Computed values

Within SG4, Ta substituting for Nb (site 1 of 3) in Nb5Ru (C2/m) (1 in 20) (remark: doubtful: it includes the strain energy of another functional's geometry) is found to have a substitution energy E_sub of -0.1 eV.